* monoclinic Rb2SbScSe4 (space group P2/m): PBEsol Voigt–Reuss–Hill shear modulus 23.72 GPa, E_Hill 59.42 GPa, ν (Hill average) 0.253, polycrystalline longitudinal elastic wave velocity vl 3.876 km/s, S-wave velocity of the polycrystalline material 2.230 km/s
* cubic NbRu2Zn (space group Fm-3m), fixed WRu2Zn cell: MACE-MPA-0 (machine-learned potential) Voigt–Reuss–Hill shear modulus 114.4 GPa, E_Hill 303.4 GPa, single-crystal elastic constant C11 422.3 GPa, single-crystal elastic constant C12 226.0 GPa, single-crystal elastic constant C44 126.7 GPa, ν (Hill average) 0.327